Simulation summary

optB88-vdW//rev-vdW-DF2 run on CH3C(CH3)C(CH3)CH3/Ru(10-11) adsorption system (remark: the same calculation in rev-vdW-DF2 missed its lab check on binding energies) finished: harmonic Gibbs free energy of adsorption at 10 Pa and 200 °C = -0.09 eV, harmonic Gibbs free energy of adsorption at 10 Pa and 300 °C = 0.20 eV, harmonic Gibbs free energy of adsorption at 10 Pa and 400 °C = 0.49 eV